DFT results

optB86b-vdW on r²SCAN geometries predicts that Ag on Si's site in TiSi2 (space group Cmcm) (the lowest of the inequivalent sites) (remark: not checked against measurements) has a dissolution energy of Ag with elemental bulk Ag and Si as reference states of 0.79 eV.